DFT results

ZrSnPtSe6 (Cm)
functional: HSE06 hybrid DFT
calculated electronic band gap: 1.3 eV